Relaxed structures from a DFT study of a neutral N atom on Si's site in H-covered Si(001)-2×1, strained by +3.0% in its plane

They can include metastable forms and reference structures, such as a clean host or a free molecule. Learned potentials proposed many of the starting structures, and made any amorphous part.

A slab (H48NSi223, net moment 1 μB), relaxed in r2SCAN+rVV10 with the first 64 atoms held:
272
Lattice="15.836 0 0 0 15.836 0 0 0 32.5" pbc="T T F"
H 1.154 1.98 6
H 2.805 1.98 6
H 5.113 1.98 6
H 6.764 1.98 6
H 9.072 1.98 6
H 10.723 1.98 6
H 13.031 1.98 6
H 14.682 1.98 6
H 1.154 5.939 6
H 2.805 5.939 6
H 5.113 5.939 6
H 6.764 5.939 6
H 9.072 5.939 6
H 10.723 5.939 6
H 13.031 5.939 6
H 14.682 5.939 6
H 1.154 9.898 6
H 2.805 9.898 6
H 5.113 9.898 6
H 6.764 9.898 6
H 9.072 9.898 6
H 10.723 9.898 6
H 13.031 9.898 6
H 14.682 9.898 6
H 1.154 13.857 6
H 2.805 13.857 6
H 5.113 13.857 6
H 6.764 13.857 6
H 9.072 13.857 6
H 10.723 13.857 6
H 13.031 13.857 6
H 14.682 13.857 6
Si 0 1.98 6.942
Si 3.959 1.98 6.942
Si 7.918 1.98 6.942
Si 11.877 1.98 6.942
Si 0 5.939 6.942
Si 3.959 5.939 6.942
Si 7.918 5.939 6.942
Si 11.877 5.939 6.942
Si 0 9.898 6.942
Si 3.959 9.898 6.942
Si 7.918 9.898 6.942
Si 11.877 9.898 6.942
Si 0 13.857 6.942
Si 3.959 13.857 6.942
Si 7.918 13.857 6.942
Si 11.877 13.857 6.942
Si 0 0 8.273
Si 3.959 0 8.273
Si 7.918 0 8.273
Si 11.877 0 8.273
Si 0 3.959 8.273
Si 3.959 3.959 8.273
Si 7.918 3.959 8.273
Si 11.877 3.959 8.273
Si 0 7.918 8.273
Si 3.959 7.918 8.273
Si 7.918 7.918 8.273
Si 11.877 7.918 8.273
Si 0 11.877 8.273
Si 3.959 11.877 8.273
Si 7.918 11.877 8.273
Si 11.877 11.877 8.273
Si 5.939 -0.001 9.603
Si 9.897 -0.001 9.597
Si 13.856 -0.001 9.603
Si 1.979 3.958 9.598
Si 5.939 3.959 9.603
Si 9.897 3.959 9.596
Si 13.856 3.959 9.603
Si 1.98 7.919 9.598
Si 5.939 7.918 9.603
Si 9.898 7.918 9.596
Si 13.856 7.918 9.603
Si 1.98 11.881 9.601
Si 5.939 11.878 9.603
Si 9.898 11.878 9.597
Si 13.856 11.878 9.603
Si 1.979 15.832 9.601
Si 1.979 1.977 10.923
Si 5.94 1.979 10.932
Si 9.898 1.979 10.92
Si 13.855 1.979 10.932
Si 1.98 5.938 10.924
Si 5.939 5.939 10.932
Si 9.898 5.939 10.92
Si 13.856 5.939 10.932
Si 1.98 9.9 10.923
Si 5.94 9.898 10.932
Si 9.898 9.898 10.92
Si 13.855 9.898 10.932
Si 1.98 13.857 10.939
Si 5.942 13.857 10.935
Si 9.898 13.857 10.926
Si 13.853 13.857 10.935
Si 0.004 1.977 12.254
Si 3.955 1.978 12.254
Si 7.926 1.979 12.254
Si 11.869 1.98 12.254
Si 0.004 5.938 12.255
Si 3.955 5.939 12.255
Si 7.926 5.938 12.253
Si 11.869 5.939 12.253
Si 0.004 9.899 12.254
Si 3.955 9.9 12.254
Si 7.927 9.898 12.254
Si 11.869 9.898 12.254
Si 3.964 13.857 12.268
Si 7.926 13.856 12.261
Si 11.869 13.857 12.261
Si 15.831 13.856 12.268
Si 3.961 0.006 13.593
Si 7.931 0.003 13.587
Si 11.864 0.004 13.587
Si 15.833 0.006 13.593
Si 0.006 3.956 13.579
Si 3.953 3.956 13.579
Si 7.93 3.959 13.58
Si 11.866 3.959 13.58
Si 0.006 7.921 13.579
Si 3.953 7.921 13.579
Si 7.929 7.918 13.58
Si 11.866 7.918 13.58
Si 3.962 11.871 13.593
Si 7.931 11.873 13.587
Si 11.864 11.874 13.587
Si 15.834 11.871 13.593
Si 5.954 0.013 14.907
Si 9.897 0.004 14.94
Si 13.841 0.014 14.908
Si 1.98 3.956 14.921
Si 5.942 3.958 14.886
Si 9.898 3.96 14.932
Si 13.853 3.958 14.886
Si 1.979 7.921 14.921
Si 5.942 7.919 14.886
Si 9.898 7.917 14.932
Si 13.853 7.919 14.886
Si 1.98 11.879 14.924
Si 5.954 11.863 14.908
Si 9.898 11.873 14.94
Si 13.841 11.864 14.908
Si 1.979 15.834 14.924
Si 5.962 2.001 16.235
Si 13.833 2.001 16.235
Si 1.98 5.939 16.25
Si 5.935 5.938 16.194
Si 13.86 5.939 16.194
Si 5.962 9.876 16.235
Si 13.833 9.876 16.235
Si 5.946 13.856 16.208
Si 13.849 13.857 16.208
Si 1.98 1.974 16.254
Si 9.898 1.987 16.278
Si 9.898 5.939 16.268
Si 1.979 9.903 16.254
Si 9.897 9.89 16.278
Si 1.98 13.857 16.261
Si 9.898 13.857 16.273
Si 3.988 5.938 17.544
Si 15.807 5.939 17.545
Si 3.99 1.976 17.552
Si 7.919 2.014 17.612
Si 11.876 2.014 17.612
Si 15.805 1.976 17.552
Si 7.875 5.939 17.553
Si 11.92 5.938 17.553
Si 3.99 9.901 17.552
Si 7.919 9.863 17.612
Si 11.876 9.863 17.612
Si 15.805 9.901 17.552
Si 3.994 13.856 17.555
Si 7.887 13.857 17.569
Si 11.908 13.856 17.569
Si 15.801 13.857 17.555
Si 7.874 0.006 18.896
Si 11.921 0.005 18.896
Si 3.994 3.956 18.864
Si 7.906 4.022 18.948
Si 11.889 4.021 18.949
Si 15.801 3.957 18.864
Si 3.994 7.921 18.864
Si 7.906 7.856 18.949
Si 11.889 7.855 18.948
Si 15.802 7.921 18.864
Si 4.007 11.879 18.881
Si 7.874 11.872 18.896
Si 11.921 11.871 18.896
Si 15.788 11.879 18.881
Si 4.007 15.834 18.881
Si 15.788 15.834 18.881
Si 9.898 0.027 20.109
Si 1.979 3.961 20.096
Si 1.98 7.916 20.096
Si 9.897 11.849 20.109
Si 1.98 11.879 20.097
Si 1.98 15.834 20.097
Si 5.934 -0.001 20.315
Si 13.861 -0.001 20.314
Si 5.917 3.954 20.28
Si 13.877 3.954 20.28
Si 9.897 4.214 20.262
Si 9.898 7.662 20.263
Si 5.918 7.923 20.28
Si 13.878 7.923 20.28
Si 5.934 11.878 20.314
Si 13.861 11.878 20.315
N 9.898 5.941 21.264
Si 1.98 1.98 21.375
Si 9.897 2.064 21.35
Si 1.979 5.939 21.381
Si 9.898 9.812 21.351
Si 1.98 9.898 21.376
Si 1.98 13.857 21.382
Si 9.898 13.856 21.38
Si 5.994 5.939 21.593
Si 13.801 5.939 21.593
Si 5.93 1.985 21.669
Si 13.865 1.985 21.669
Si 5.93 9.892 21.67
Si 13.865 9.892 21.67
Si 5.939 13.857 21.69
Si 13.856 13.856 21.69
Si 8.318 5.939 22.448
Si 11.477 5.94 22.448
Si 8.047 1.983 22.831
Si 11.748 1.983 22.83
Si 8.047 9.895 22.831
Si 11.748 9.894 22.831
Si 0.134 1.983 22.865
Si 3.825 1.983 22.865
Si 0.089 5.939 22.855
Si 3.869 5.939 22.855
Si 0.134 9.894 22.865
Si 3.825 9.894 22.865
Si 0.133 13.856 22.872
Si 3.826 13.857 22.872
Si 8.053 13.856 22.871
Si 11.742 13.857 22.871
Si 8.71 4.033 23.818
Si 11.085 4.033 23.818
Si 8.71 7.845 23.819
Si 11.085 7.845 23.819
Si 0.77 0.003 24.043
Si 3.189 0.004 24.043
Si 8.69 0.015 24.025
Si 11.105 0.015 24.025
Si 0.766 3.97 24.03
Si 3.192 3.97 24.03
Si 0.767 7.907 24.03
Si 3.193 7.907 24.03
Si 0.77 11.874 24.043
Si 3.19 11.874 24.043
Si 8.69 11.862 24.025
Si 11.105 11.862 24.025
H 8.13 4.339 25.161
H 11.667 4.34 25.159
H 8.129 7.538 25.16
H 11.665 7.539 25.161
H 8.194 0.034 25.434
H 11.601 0.034 25.434
H 0.285 3.964 25.444
H 3.673 3.965 25.445
H 0.286 7.912 25.445
H 3.674 7.913 25.445
H 8.194 11.843 25.434
H 11.601 11.844 25.435
H 0.276 0.007 25.453
H 3.683 0.007 25.453
H 0.276 11.87 25.453
H 3.683 11.87 25.453

A slab (H48NSi223, net moment 1 μB), relaxed in r2SCAN+rVV10 with the first 64 atoms held:
272
Lattice="15.836 0 0 0 15.836 0 0 0 32.5" pbc="T T F"
H 1.154 1.98 6
H 2.805 1.98 6
H 5.113 1.98 6
H 6.764 1.98 6
H 9.072 1.98 6
H 10.723 1.98 6
H 13.031 1.98 6
H 14.682 1.98 6
H 1.154 5.939 6
H 2.805 5.939 6
H 5.113 5.939 6
H 6.764 5.939 6
H 9.072 5.939 6
H 10.723 5.939 6
H 13.031 5.939 6
H 14.682 5.939 6
H 1.154 9.898 6
H 2.805 9.898 6
H 5.113 9.898 6
H 6.764 9.898 6
H 9.072 9.898 6
H 10.723 9.898 6
H 13.031 9.898 6
H 14.682 9.898 6
H 1.154 13.857 6
H 2.805 13.857 6
H 5.113 13.857 6
H 6.764 13.857 6
H 9.072 13.857 6
H 10.723 13.857 6
H 13.031 13.857 6
H 14.682 13.857 6
Si 0 1.98 6.942
Si 3.959 1.98 6.942
Si 7.918 1.98 6.942
Si 11.877 1.98 6.942
Si 0 5.939 6.942
Si 3.959 5.939 6.942
Si 7.918 5.939 6.942
Si 11.877 5.939 6.942
Si 0 9.898 6.942
Si 3.959 9.898 6.942
Si 7.918 9.898 6.942
Si 11.877 9.898 6.942
Si 0 13.857 6.942
Si 3.959 13.857 6.942
Si 7.918 13.857 6.942
Si 11.877 13.857 6.942
Si 0 0 8.273
Si 3.959 0 8.273
Si 7.918 0 8.273
Si 11.877 0 8.273
Si 0 3.959 8.273
Si 3.959 3.959 8.273
Si 7.918 3.959 8.273
Si 11.877 3.959 8.273
Si 0 7.918 8.273
Si 3.959 7.918 8.273
Si 7.918 7.918 8.273
Si 11.877 7.918 8.273
Si 0 11.877 8.273
Si 3.959 11.877 8.273
Si 7.918 11.877 8.273
Si 11.877 11.877 8.273
Si 5.939 -0.001 9.603
Si 9.896 -0.001 9.597
Si 13.856 -0.001 9.604
Si 1.981 3.957 9.598
Si 5.939 3.958 9.603
Si 9.897 3.958 9.596
Si 13.856 3.958 9.603
Si 1.981 7.92 9.598
Si 5.939 7.919 9.603
Si 9.897 7.919 9.596
Si 13.856 7.919 9.603
Si 1.982 11.881 9.6
Si 5.939 11.878 9.603
Si 9.896 11.878 9.597
Si 13.856 11.879 9.604
Si 1.981 15.832 9.6
Si 1.982 1.975 10.921
Si 5.939 1.978 10.932
Si 9.895 1.978 10.921
Si 13.855 1.978 10.933
Si 1.982 5.939 10.922
Si 5.939 5.939 10.932
Si 9.896 5.939 10.92
Si 13.856 5.939 10.932
Si 1.982 9.902 10.921
Si 5.939 9.899 10.932
Si 9.895 9.899 10.921
Si 13.855 9.899 10.933
Si 1.987 13.857 10.937
Si 5.941 13.856 10.936
Si 9.894 13.857 10.926
Si 13.854 13.857 10.938
Si 0.008 1.975 12.25
Si 3.955 1.976 12.256
Si 7.923 1.978 12.256
Si 11.866 1.978 12.254
Si 0.008 5.938 12.251
Si 3.955 5.939 12.256
Si 7.924 5.938 12.254
Si 11.867 5.939 12.252
Si 0.008 9.902 12.25
Si 3.955 9.901 12.256
Si 7.923 9.898 12.256
Si 11.866 9.9 12.254
Si 0.004 13.856 12.261
Si 3.968 13.857 12.275
Si 7.922 13.856 12.263
Si 11.864 13.857 12.261
Si 0.006 0.001 13.588
Si 3.965 0.007 13.602
Si 7.925 0.003 13.59
Si 11.858 0.002 13.588
Si 0.013 3.954 13.572
Si 3.952 3.955 13.58
Si 7.926 3.958 13.581
Si 11.863 3.958 13.578
Si 0.013 7.922 13.572
Si 3.952 7.923 13.58
Si 7.926 7.918 13.581
Si 11.863 7.92 13.578
Si 0.006 11.875 13.588
Si 3.965 11.87 13.602
Si 7.925 11.874 13.59
Si 11.858 11.875 13.588
Si 1.983 -0.001 14.931
Si 5.956 0.018 14.924
Si 9.888 0.004 14.944
Si 13.846 0.002 14.892
Si 1.981 3.956 14.924
Si 5.939 3.957 14.889
Si 9.894 3.96 14.931
Si 13.858 3.954 14.87
Si 1.981 7.921 14.924
Si 5.939 7.92 14.889
Si 9.894 7.917 14.931
Si 13.858 7.923 14.87
Si 1.983 11.878 14.931
Si 5.956 11.859 14.924
Si 9.888 11.873 14.944
Si 13.846 11.875 14.892
Si 13.846 1.987 16.205
Si 5.924 5.938 16.194
Si 13.87 5.938 16.167
Si 13.846 9.89 16.205
Si 5.942 13.857 16.221
Si 13.843 13.856 16.208
Si 1.984 1.977 16.262
Si 5.966 2.011 16.254
Si 9.89 1.989 16.281
Si 1.98 5.939 16.255
Si 9.895 5.938 16.265
Si 1.984 9.9 16.262
Si 5.966 9.866 16.254
Si 9.89 9.888 16.281
Si 1.975 13.856 16.269
Si 9.886 13.856 16.277
Si 15.801 1.972 17.545
Si 7.862 5.939 17.548
Si 11.936 5.938 17.521
Si 15.802 5.939 17.539
Si 15.801 9.905 17.545
Si 3.992 1.986 17.572
Si 7.92 2.035 17.643
Si 11.896 1.987 17.569
Si 3.986 5.938 17.559
Si 7.92 9.842 17.643
Si 3.992 9.89 17.572
Si 11.896 9.889 17.569
Si 3.988 13.856 17.567
Si 7.881 13.857 17.588
Si 11.896 13.856 17.57
Si 15.791 13.856 17.56
Si 3.997 0.001 18.892
Si 7.864 0.015 18.911
Si 11.911 0.007 18.889
Si 15.775 0.001 18.884
Si 3.999 3.967 18.896
Si 11.928 3.987 18.873
Si 15.795 3.952 18.854
Si 3.999 7.91 18.896
Si 11.928 7.89 18.873
Si 15.795 7.925 18.854
Si 3.997 11.876 18.892
Si 7.864 11.862 18.911
Si 11.911 11.87 18.889
Si 15.775 11.876 18.884
Si 7.914 4.062 18.986
Si 7.914 7.816 18.986
Si 1.965 0.001 20.104
Si 9.891 0.066 20.114
Si 1.96 3.962 20.101
Si 1.96 7.915 20.101
Si 9.891 11.811 20.114
Si 1.965 11.876 20.104
Si 9.987 4.314 20.191
Si 9.987 7.563 20.191
Si 5.919 0.005 20.331
Si 13.841 0.002 20.316
Si 5.918 3.979 20.343
Si 13.871 3.958 20.27
Si 5.918 7.898 20.343
Si 13.871 7.919 20.27
Si 5.919 11.872 20.331
Si 13.841 11.875 20.316
N 10.3 5.939 20.994
Si 1.951 1.983 21.385
Si 9.886 2.139 21.357
Si 1.875 5.939 21.383
Si 9.886 9.739 21.357
Si 1.951 9.894 21.385
Si 1.962 13.856 21.386
Si 9.891 13.857 21.379
Si 13.787 5.938 21.604
Si 5.903 1.989 21.696
Si 13.832 1.993 21.666
Si 5.796 5.938 21.724
Si 5.903 9.887 21.696
Si 13.832 9.884 21.666
Si 5.92 13.856 21.7
Si 13.838 13.856 21.687
Si 11.466 5.938 22.373
Si 8.028 1.992 22.837
Si 8.028 9.885 22.837
Si 0.094 1.978 22.863
Si 3.787 1.99 22.886
Si 11.719 2.007 22.851
Si 0.024 5.938 22.872
Si 3.697 5.939 22.88
Si 0.094 9.899 22.863
Si 3.787 9.887 22.886
Si 11.719 9.87 22.851
Si 0.111 13.856 22.871
Si 3.804 13.856 22.884
Si 8.041 13.856 22.868
Si 11.731 13.856 22.876
Si 7.667 5.938 23.138
Si 11.017 4.075 23.796
Si 11.017 7.802 23.796
Si 0.737 0.002 24.045
Si 8.677 0.016 24.019
Si 11.09 0.021 24.031
Si 0.691 3.959 24.045
Si 8.625 3.965 24.014
Si 0.691 7.918 24.045
Si 8.625 7.912 24.014
Si 0.737 11.875 24.045
Si 8.677 11.861 24.019
Si 11.09 11.856 24.031
Si 3.157 0.003 24.053
Si 3.109 3.96 24.062
Si 3.109 7.917 24.063
Si 3.157 11.874 24.053
H 11.637 4.438 25.108
H 11.637 7.439 25.108
H 8.175 0.044 25.426
H 11.578 0.035 25.443
H 8.175 11.833 25.426
H 11.578 11.842 25.443
H 0.238 0.003 25.453
H 3.644 0.005 25.465
H 0.185 3.946 25.45
H 8.296 3.905 25.471
H 3.599 3.974 25.473
H 0.185 7.931 25.451
H 3.599 7.903 25.474
H 8.297 7.972 25.471
H 0.238 11.874 25.453
H 3.644 11.872 25.465

A slab (H48NSi223, net moment 1 μB), relaxed in r2SCAN+rVV10 with the first 64 atoms held:
272
Lattice="15.836 0 0 0 15.836 0 0 0 32.5" pbc="T T F"
H 1.154 1.98 6
H 2.805 1.98 6
H 5.113 1.98 6
H 6.764 1.98 6
H 9.072 1.98 6
H 10.723 1.98 6
H 13.031 1.98 6
H 14.682 1.98 6
H 1.154 5.939 6
H 2.805 5.939 6
H 5.113 5.939 6
H 6.764 5.939 6
H 9.072 5.939 6
H 10.723 5.939 6
H 13.031 5.939 6
H 14.682 5.939 6
H 1.154 9.898 6
H 2.805 9.898 6
H 5.113 9.898 6
H 6.764 9.898 6
H 9.072 9.898 6
H 10.723 9.898 6
H 13.031 9.898 6
H 14.682 9.898 6
H 1.154 13.857 6
H 2.805 13.857 6
H 5.113 13.857 6
H 6.764 13.857 6
H 9.072 13.857 6
H 10.723 13.857 6
H 13.031 13.857 6
H 14.682 13.857 6
Si 0 1.98 6.942
Si 3.959 1.98 6.942
Si 7.918 1.98 6.942
Si 11.877 1.98 6.942
Si 0 5.939 6.942
Si 3.959 5.939 6.942
Si 7.918 5.939 6.942
Si 11.877 5.939 6.942
Si 0 9.898 6.942
Si 3.959 9.898 6.942
Si 7.918 9.898 6.942
Si 11.877 9.898 6.942
Si 0 13.857 6.942
Si 3.959 13.857 6.942
Si 7.918 13.857 6.942
Si 11.877 13.857 6.942
Si 0 0 8.273
Si 3.959 0 8.273
Si 7.918 0 8.273
Si 11.877 0 8.273
Si 0 3.959 8.273
Si 3.959 3.959 8.273
Si 7.918 3.959 8.273
Si 11.877 3.959 8.273
Si 0 7.918 8.273
Si 3.959 7.918 8.273
Si 7.918 7.918 8.273
Si 11.877 7.918 8.273
Si 0 11.877 8.273
Si 3.959 11.877 8.273
Si 7.918 11.877 8.273
Si 11.877 11.877 8.273
Si 1.979 0 9.597
Si 5.939 0 9.605
Si 9.898 0 9.597
Si 13.857 0 9.613
Si 1.979 3.96 9.596
Si 5.939 3.96 9.603
Si 9.898 3.96 9.596
Si 13.857 3.961 9.605
Si 1.979 7.918 9.596
Si 5.939 7.918 9.603
Si 9.898 7.918 9.596
Si 13.857 7.918 9.606
Si 1.979 11.876 9.596
Si 5.939 11.877 9.603
Si 9.898 11.876 9.596
Si 13.857 11.875 9.605
Si 1.979 1.982 10.92
Si 5.939 1.982 10.934
Si 9.898 1.982 10.92
Si 13.857 1.987 10.944
Si 1.98 5.939 10.92
Si 5.938 5.939 10.933
Si 9.897 5.939 10.92
Si 13.856 5.94 10.938
Si 1.98 9.897 10.92
Si 5.939 9.897 10.933
Si 9.897 9.897 10.92
Si 13.857 9.897 10.938
Si 13.856 13.849 10.944
Si 1.979 13.854 10.92
Si 5.938 13.854 10.934
Si 9.898 13.854 10.92
Si 0.014 1.988 12.263
Si 3.95 1.983 12.254
Si 7.928 1.983 12.254
Si 11.864 1.989 12.263
Si 0.011 5.941 12.257
Si 3.951 5.94 12.253
Si 7.926 5.94 12.253
Si 11.866 5.941 12.257
Si 0.011 9.895 12.257
Si 3.951 9.897 12.253
Si 7.926 9.896 12.253
Si 11.866 9.895 12.257
Si 0.014 13.848 12.263
Si 11.863 13.848 12.263
Si 3.95 13.853 12.254
Si 7.927 13.853 12.254
Si 0.011 0 13.577
Si 3.946 0 13.574
Si 7.931 0 13.574
Si 11.866 0 13.577
Si 0.022 3.971 13.597
Si 3.948 3.963 13.583
Si 7.929 3.963 13.583
Si 11.855 3.972 13.597
Si 0.015 7.918 13.587
Si 3.95 7.918 13.581
Si 7.927 7.918 13.581
Si 11.862 7.919 13.587
Si 0.022 11.864 13.597
Si 3.948 11.874 13.583
Si 7.929 11.873 13.583
Si 11.855 11.865 13.597
Si 1.978 0 14.926
Si 5.939 0 14.87
Si 9.899 0 14.926
Si 13.857 0 14.877
Si 5.938 3.96 14.88
Si 13.856 3.963 14.884
Si 1.987 7.918 14.941
Si 5.939 7.918 14.883
Si 9.89 7.918 14.941
Si 13.857 7.918 14.881
Si 5.939 11.876 14.88
Si 13.857 11.874 14.884
Si 1.996 3.979 14.959
Si 9.88 3.979 14.959
Si 1.997 11.857 14.959
Si 9.88 11.857 14.96
Si 5.939 1.977 16.185
Si 13.856 1.979 16.193
Si 5.939 5.938 16.197
Si 13.857 5.941 16.198
Si 5.939 9.898 16.198
Si 13.856 9.895 16.198
Si 5.939 13.859 16.185
Si 13.857 13.858 16.193
Si 1.977 1.979 16.265
Si 9.9 1.979 16.264
Si 2.01 5.971 16.313
Si 9.867 5.971 16.314
Si 2.01 9.865 16.314
Si 9.867 9.865 16.314
Si 1.977 13.857 16.265
Si 9.9 13.857 16.265
Si 3.996 1.976 17.542
Si 7.881 1.977 17.542
Si 3.997 13.859 17.542
Si 7.881 13.86 17.542
Si 11.919 1.977 17.557
Si 15.794 1.977 17.557
Si 11.913 5.942 17.56
Si 15.8 5.942 17.56
Si 4.052 5.981 17.619
Si 7.824 5.982 17.62
Si 4.053 9.853 17.621
Si 7.824 9.854 17.62
Si 11.913 9.894 17.56
Si 15.8 9.894 17.56
Si 11.919 13.859 17.557
Si 15.795 13.859 17.557
Si 4.009 0 18.864
Si 7.869 0 18.864
Si 11.935 0 18.889
Si 15.778 0 18.889
Si 4.014 3.956 18.86
Si 7.863 3.957 18.86
Si 11.93 3.957 18.88
Si 15.782 3.957 18.88
Si 11.903 7.918 18.877
Si 15.81 7.918 18.877
Si 4.015 11.879 18.86
Si 7.863 11.88 18.86
Si 11.931 11.879 18.88
Si 15.783 11.879 18.88
Si 4.246 7.916 19.049
Si 7.63 7.918 19.05
Si 1.982 0 20.083
Si 9.896 0 20.083
Si 1.984 3.961 20.077
Si 9.893 3.961 20.077
Si 2.057 7.918 20.051
Si 9.819 7.918 20.051
Si 1.984 11.876 20.077
Si 9.893 11.875 20.077
Si 5.939 0 20.282
Si 13.857 0 20.345
Si 5.939 4.04 20.271
Si 13.856 3.959 20.322
N 5.939 7.916 20.251
Si 13.856 7.918 20.317
Si 5.939 11.798 20.271
Si 13.857 11.878 20.322
Si 1.966 5.957 21.332
Si 9.911 5.957 21.332
Si 1.967 9.88 21.332
Si 9.911 9.88 21.333
Si 1.987 1.981 21.362
Si 9.89 1.981 21.362
Si 5.938 6.207 21.411
Si 5.94 9.633 21.415
Si 1.987 13.855 21.362
Si 9.89 13.855 21.362
Si 5.939 2.013 21.638
Si 5.938 13.824 21.638
Si 13.857 1.991 21.714
Si 13.856 5.94 21.69
Si 13.857 9.896 21.69
Si 13.857 13.845 21.714
Si 3.876 6.015 22.718
Si 8 6.015 22.718
Si 3.876 9.823 22.719
Si 8.002 9.823 22.721
Si 3.852 1.983 22.828
Si 8.025 1.982 22.827
Si 11.731 5.949 22.85
Si 0.147 9.887 22.85
Si 3.852 13.854 22.828
Si 8.025 13.854 22.828
Si 0.162 1.991 22.878
Si 11.716 1.992 22.878
Si 0.146 5.948 22.85
Si 11.731 9.888 22.85
Si 0.161 13.845 22.878
Si 11.716 13.846 22.878
Si 3.292 4.015 23.933
Si 8.585 4.014 23.933
Si 3.291 11.823 23.934
Si 8.587 11.823 23.935
Si 0.808 0 24.039
Si 3.227 0.001 24.018
Si 8.65 0 24.018
Si 11.069 0.001 24.039
Si 0.859 3.989 24.01
Si 11.018 3.989 24.009
Si 0.798 7.918 24.022
Si 3.212 7.918 23.973
Si 8.666 7.918 23.973
Si 11.079 7.918 24.022
Si 0.859 11.848 24.009
Si 11.019 11.848 24.01
H 3.812 4.062 25.333
H 8.064 4.061 25.333
H 3.812 11.776 25.333
H 8.066 11.777 25.335
H 3.737 0.001 25.422
H 8.14 0 25.422
H 0.429 4.003 25.44
H 11.448 4.003 25.44
H 0.323 7.918 25.438
H 3.757 7.918 25.363
H 8.12 7.917 25.364
H 11.554 7.918 25.438
H 0.428 11.833 25.44
H 11.451 11.834 25.44
H 0.333 0 25.456
H 11.544 0.001 25.456
